With optB88-vdW, we obtain for TiRh7 in Fm-3m, cubic ((001) plane strained biaxially by +3%) an average DOS within approximately ±0.2 eV of the Fermi level of 1.007 states/eV per atom, a strain energy per atom of 29.57 meV atom⁻¹ and an average in-plane normal stress (+ tensile, − compressive) of 10.24 GPa.

Calculations on V2ZnCu in P4mm, tetragonal (constrained to the V2AuCu lattice) with r2SCAN meta-GGA yield an average DOS within approximately ±0.2 eV of the Fermi level of 0.953 states/eV per atom, a mean Fermi velocity ⟨vF⟩ of 3.407 10⁵ m/s, a direction-averaged Drude plasma frequency of 4.917 eV, a free-carrier plasma energy in the ab plane of 5.635 eV, an ωp ∥ c of 3.002 eV and a ⟨ρλ⟩ (orientational average) of 7.960 10⁻¹⁶ Ω m².

With DFT-LDA, we obtain for AuBiOSe in Cmme (on the lattice of AuBiOS) an average DOS within approximately ±0.2 eV of the Fermi level of 0.045 states/eV per atom.

Calculations on Ca2CoPt3 in R-3m with r2SCAN+SOC (remark: not the ground state) yield an average DOS within approximately ±0.2 eV of the Fermi level of 0.509 states/eV per atom, a maximum site-projected spin moment of 1.911 μB and a largest absolute orbital contribution to an atom's magnetic moment of 0.089 μB.

With OFR2, we obtain for Al2Y in I4/mmm, tetragonal (constrained to the Mg2Y lattice) an average DOS within approximately ±0.2 eV of the Fermi level of 0.884 states/eV per atom and a mean Fermi velocity ⟨vF⟩ of 5.122 10⁵ m/s.

With rVV10, we obtain for Mg2CuI6 in C2/m, monoclinic an average DOS within approximately ±0.2 eV of the Fermi level of 0.693 states/eV per atom.

With DFT (PBEsol), we obtain for NbZn2Al in P4/mmm, tetragonal an average DOS within approximately ±0.2 eV of the Fermi level of 0.237 states/eV per atom, a mean Fermi velocity ⟨vF⟩ of 6.601 10⁵ m/s, a Voigt–Reuss–Hill shear modulus of 91.32 GPa, a Young's modulus (Voigt–Reuss–Hill average) of 224.7 GPa, a stiffness matrix element C11 of 248.8 GPa and a stiffness matrix element C12 of 83.28 GPa.

Calculations on CaCo2SiGe in I4mm, tetragonal with HISS yield an average DOS within approximately ±0.2 eV of the Fermi level of 0.195 states/eV per atom.

With HSE06 hybrid DFT, we obtain for CuSbS in Pmn2_1, orthorhombic an average DOS within approximately ±0.2 eV of the Fermi level of 0.308 states/eV per atom.

With AM05, we obtain for Pb5Sn3 in R3m, rhombohedral an average DOS within approximately ±0.2 eV of the Fermi level of 0.208 states/eV per atom.

Calculations on Hg4SSe2Te in P4/mmm, tetragonal (constrained to the Pb4SSe2Te lattice) with DFT-LDA yield an average DOS within approximately ±0.2 eV of the Fermi level of 0.750 states/eV per atom.

Calculations on ZrNi2Zn3 in P6/mmm with r2SCAN+rVV10 yield an average DOS within approximately ±0.2 eV of the Fermi level of 0.624 states/eV per atom.

Calculations on Ti2ZrVGe2 in P-4m2, tetragonal ((001) plane strained biaxially by -1%) with DFT (PBEsol) yield an average DOS within approximately ±0.2 eV of the Fermi level of 0.841 states/eV per atom, a strain energy per atom of 2.672 meV atom⁻¹ and an average in-plane normal stress (+ tensile, − compressive) of -2.767 GPa.

With OFR2, we obtain for TiWN2 in Pmmn an average DOS within approximately ±0.2 eV of the Fermi level of 0.172 states/eV per atom.

Calculations on TiGe in P-6m2, hexagonal (constrained to the SnGe lattice) with MS-B86bl yield an average DOS within approximately ±0.2 eV of the Fermi level of 0.761 states/eV per atom, a spin polarization ratio near the Fermi energy of 93.62 % and a maximum site-projected spin moment of 0.628 μB.

Calculations on LaPdSi in P-6m2, hexagonal (+1.2% strain applied along the [1-100] axis) with DFT (PBEsol) yield an average DOS within approximately ±0.2 eV of the Fermi level of 0.823 states/eV per atom, a mean Fermi velocity ⟨vF⟩ of 3.514 10⁵ m/s, a strain energy per atom of 0.819 meV atom⁻¹ and a tension-positive uniaxial stress of 0.897 GPa.

With PBEsol+SOC, we obtain for SrCa2LaNi in P4/mmm, tetragonal ((100) plane strained biaxially by -2.25%) an average DOS within approximately ±0.2 eV of the Fermi level of 0.812 states/eV per atom.

With SCAN+rVV10, we obtain for NbMoS3Se in P3m1, trigonal (+0.75% strain applied along the [11-20] axis) an average DOS within approximately ±0.2 eV of the Fermi level of 0.477 states/eV per atom, a strain energy per atom of 0.518 meV atom⁻¹ and a tension-positive uniaxial stress of 1.232 GPa.

Calculations on zinc blende CoN with r2SCAN+rVV10 yield an average DOS within approximately ±0.2 eV of the Fermi level of 0.715 states/eV per atom and a mean Fermi velocity ⟨vF⟩ of 5.028 10⁵ m/s.

Calculations on LaGa2 in P6/mmm, hexagonal with OFR2 yield an average DOS within approximately ±0.2 eV of the Fermi level of 0.490 states/eV per atom and a mean Fermi velocity ⟨vF⟩ of 4.881 10⁵ m/s.

Calculations on Ag5In in R32, rhombohedral with HSE06 hybrid DFT yield an average DOS within approximately ±0.2 eV of the Fermi level of 0.239 states/eV per atom.

Calculations on L12 Fe3Pt in Pm-3m (+2.4% biaxial strain in the (110) plane) with TM yield an average DOS within approximately ±0.2 eV of the Fermi level of 0.901 states/eV per atom, a mean Fermi velocity ⟨vF⟩ of 3.336 10⁵ m/s, a spin polarization ratio near the Fermi energy of -64.49 %, a maximum site-projected spin moment of 2.803 μB, a strain energy per atom of 5.381 meV atom⁻¹ and an average in-plane normal stress (+ tensile, − compressive) of 3.817 GPa. In the lab, unstrained Fe3Pt (Cu3Au type, Pm-3m) shows an ordered moment of 2.7 μB (for Fe, 4.2 K, atomically ordered).

With DFT (PBEsol), we obtain for L12 Ti3Al an average DOS within approximately ±0.2 eV of the Fermi level of 0.970 states/eV per atom, a direction-averaged Drude plasma frequency of 3.263 eV and a ⟨ρλ⟩ (orientational average) of 12.56 10⁻¹⁶ Ω m².

Calculations on SrGe2 in R-3m, rhombohedral with optPBE-vdW yield an average DOS within approximately ±0.2 eV of the Fermi level of 0.148 states/eV per atom.